DFT results

When YbCl2 (Pbca) is calculated with DFT (r2SCAN), the electric field gradient (EFG) Vzz at ytterbium nuclei is 3.37 ×10²¹ V/m² and the η of the EFG at Yb is 0.52.
We ran r2SCAN+rVV10 on C15H15MnN4O5 (P-1) and found that its electric field gradient (EFG) Vzz at manganese nuclei is 3.30 ×10²¹ V/m², its η of the EFG at Mn is 0.30, its unsigned quadrupole coupling constant (QCC) of Mn is 26.3 MHz and its highest nuclear quadrupole resonance frequency of manganese is 7.77 MHz.